DFT results

With r2SCAN, we obtain for fluorite-type SrBr2 a shear modulus (Hill average) of 11.25 GPa, a Young's modulus (Hill average) of 30.11 GPa, an elastic constant C11 of 63.49 GPa, an elastic constant C12 of 14.70 GPa, an elastic constant C44 of 6.30 GPa and a highest zone-centre vibration of the computed cell of 136.6 cm⁻¹.

With PET-OMat-S (machine-learned potential), we obtain for TaTi4VC3 [P3m1] a shear modulus (Hill average) of 50.48 GPa, a Young's modulus (Hill average) of 136.9 GPa, an elastic constant C11 of 349.6 GPa, an elastic constant C12 of 86.18 GPa, an elastic constant C13 of 66.23 GPa and an elastic constant C33 of 299.0 GPa.

With PET-OMAD-S (machine-learned potential), we obtain for TaRh [P4/mmm] a shear modulus (Hill average) of 81.05 GPa, a Young's modulus (Hill average) of 218.0 GPa, an elastic constant C11 of 379.7 GPa, an elastic constant C12 of 117.1 GPa, an elastic constant C13 of 187.0 GPa and an elastic constant C33 of 380.7 GPa.

With MACE-MPA-0 (machine-learned potential), we obtain for Hf4GaSnN2 [#187] a shear modulus (Hill average) of 69.38 GPa, a Young's modulus (Hill average) of 179.0 GPa, an elastic constant C11 of 222.0 GPa, an elastic constant C12 of 88.15 GPa, an elastic constant C13 of 110.7 GPa and an elastic constant C33 of 217.4 GPa.

With PBEsol, we obtain for InAlB2As4 [Pmm2] a shear modulus (Hill average) of 52.51 GPa, a Young's modulus (Hill average) of 131.6 GPa, a Poisson's ratio (Hill average) of 0.253, a Vickers hardness (empirical estimate) of 7.929 GPa, a longitudinal speed of sound in a polycrystal of 5.595 km/s and a transverse speed of sound in a polycrystal of 3.217 km/s.

With PBEsol, we obtain for Cd5ZnTe2S2Se2 [Cm] a shear modulus (Hill average) of 16.24 GPa, a Young's modulus (Hill average) of 44.05 GPa, a highest zone-centre vibration of the computed cell of 279.6 cm⁻¹, an energy of mixing from Cd5ZnS4Se2 and Cd5ZnTe4Se2 in the Cm structure of 22.16 meV/atom, a Poisson's ratio (Hill average) of 0.357 and a longitudinal speed of sound in a polycrystal of 3.634 km/s.

With PET-OMat-S (machine-learned potential), we obtain for HfRuVN3 [#44] (remark: doubtful: the cell is unstable against strain in DFT) a shear modulus (Hill average) of 51.12 GPa, a Young's modulus (Hill average) of 143.1 GPa, a Poisson's ratio (Hill average) of 0.400, a longitudinal speed of sound in a polycrystal of 5.662 km/s, a transverse speed of sound in a polycrystal of 2.312 km/s and an elastic Debye temperature of 352.7 K.

With PET-OMAD-S (machine-learned potential), we obtain for Rh2Ru [#71] a shear modulus (Hill average) of 194.4 GPa, a Young's modulus (Hill average) of 477.2 GPa, a Poisson's ratio (Hill average) of 0.227, a longitudinal speed of sound in a polycrystal of 6.597 km/s, a transverse speed of sound in a polycrystal of 3.919 km/s and an elastic Debye temperature of 543.7 K.